Simulation summary

[ωB97X-D3(BJ)] homogeneous gas reaction Ga(CH3)3 + SiCl2 → Ga(SiCl2CH3)(CH3)2 (bond insertion): charge on the gallium centre in the product by Hirshfeld partitioning = 0.43 e, charge on the silicon centre in the product by Hirshfeld partitioning = 0.22 e